Calculated properties

compound; symmetry; system; functional; RPBE adsorption energy of H [eV]
Fe₃Co₄Ge₂ (iron cobalt germanide); P-3m1; (01-13) surface; RPBE; -0.58